First-principles data

trimethylsilyl-passivated SiO₂ (101) surface (α-cristobalite model) with 2.4 ≡Si-O-SiMe3 and 2.4 OH per nm², etch step (*O)Si(CH3)3 + HF(g) + NH3(g) → (*O)SiF(CH3)2 + CH4(g) + NH3(g) (HF replacing CH3, with NH3 as the proton's relay), lateral cell area of 1.63 nm² / rev-vdW-DF2//r2SCAN+rVV10 (remark: not checked against measurements) / joint adsorption energy of both molecules prior to reaction, with negative values for bound states -1.48 eV / overall reaction energy, separated reactants to separated products -1.77 eV / ΔE_rxn (separated reactants → separated products, most favourable site found) -1.96 eV / E(adsorbed products) − E(separated reactants) -2.39 eV